r2SCAN+rVV10 run on germanium(II) telluride [R-3m] finished: density of states at the Fermi level = 0.055 per eV per atom
r²SCAN run on Sc3CSe2 [Immm] finished: density of states at the Fermi level = 0.34 per eV per atom
r²SCAN run on YPd9Zn2 [P4/mmm] finished: density of states at the Fermi level = 0.94 per eV per atom
r²SCAN run on YbAuZn [Pnma] finished: density of states at the Fermi level = 0.77 per eV per atom
r²SCAN run on Cu3AgIn [C2/m] finished: density of states at the Fermi level = 0.27 per eV per atom
r²SCAN run on Pt3Ga2As [Cmcm] finished: density of states at the Fermi level = 0.39 per eV per atom
r²SCAN run on BaPt5Sn3 [Cmcm] finished: density of states at the Fermi level = 0.37 per eV per atom
r²SCAN run on ZrNb2Rh5 [Pbam] finished: density of states at the Fermi level = 0.70 per eV per atom
r2SCAN+U run on Li2V6O13 [C2/m] finished: density of states at the Fermi level = 0.27 per eV per atom
r²SCAN run on La2Cu3Si5 [Ibam] finished: density of states at the Fermi level = 0.28 per eV per atom
r²SCAN run on BaPd [Pnma] finished: density of states at the Fermi level = 0.16 per eV per atom
r²SCAN run on UAuSb2 [P4/nmm] finished: density of states at the Fermi level = 0.34 per eV per atom
r²SCAN run on Ti2RuPd [P4/mmm] finished: density of states at the Fermi level = 0.98 per eV per atom
r²SCAN run on PtGaSi [P4/nmm] finished: density of states at the Fermi level = 0.33 per eV per atom
r2SCAN+U run on GdNiO3 [R-3c] finished: density of states at the Fermi level = 0.11 per eV per atom
r²SCAN run on La3N2S [P-3m1] finished: density of states at the Fermi level = 0.22 per eV per atom
r2SCAN+rVV10 run on Rb12KO7 [R-3] finished: density of states at the Fermi level = 0.50 per eV per atom
r2SCAN+rVV10 run on Sr2ScGeSe5 [Cmc21] finished: density of states at the Fermi level = 0.056 per eV per atom
r²SCAN run on TiNbMn [I4mm] finished: density of states at the Fermi level = 0.94 per eV per atom
r²SCAN run on Ti12TaSn3 [Pmmm] finished: density of states at the Fermi level = 0.98 per eV per atom
r2SCAN+rVV10 run on Sr2Au2BiSb [P-6m2] finished: density of states at the Fermi level = 0.034 per eV per atom
r²SCAN run on LaMnRuGe2 [I-4m2] finished: density of states at the Fermi level = 0.33 per eV per atom
r²SCAN run on Mg8Ir2Cu [C2/m] finished: density of states at the Fermi level = 0.34 per eV per atom
r²SCAN run on PdPtSe2 [P-4m2] finished: density of states at the Fermi level = 0.12 per eV per atom
r²SCAN run on Sc5Hf2Zr5 [P-1] finished: density of states at the Fermi level = 1.14 per eV per atom
r²SCAN run on BaNi2In3 [Cmcm] finished: density of states at the Fermi level = 0.61 per eV per atom
r²SCAN run on ordered Zr0.5Ti0.5 [Pmc21] finished: density of states at the Fermi level = 0.74 per eV per atom
r²SCAN run on Au2GeBi [R-3m] finished: density of states at the Fermi level = 0.41 per eV per atom
r²SCAN run on ScTaRuIr [F-43m] finished: density of states at the Fermi level = 0.64 per eV per atom
r²SCAN run on Au8In2Al [Immm] finished: density of states at the Fermi level = 0.27 per eV per atom
r²SCAN run on Cu11Ga9 [P2/m] finished: density of states at the Fermi level = 0.21 per eV per atom
r²SCAN run on CaCr2Al9 [P6/mmm] finished: density of states at the Fermi level = 0.32 per eV per atom